compound	symmetry	method	remark	theoretical band gap [eV]
Ba4CaMo3O12	Immm	r2SCAN+U	-	0.76
Cs2KZn2F7	I4/mmm	r2SCAN	-	5.03
trigonal K2ThI6	P-31m	HSE06	-	4.26
MnSi$_4$P$_4$	P1, No. 1	HSE06	-	0.00
Yb$_6$IrO$_{12}$	R-3, No. 148	HSE06	-	1.72
CaPt$_2$Ge$_2$	P4/nmm, No. 129	r2SCAN	-	0.00
ErVO4	I41/a	HSE06	4f levels left out	4.27
Mn2RhO6	P-31m	HSE06	-	1.31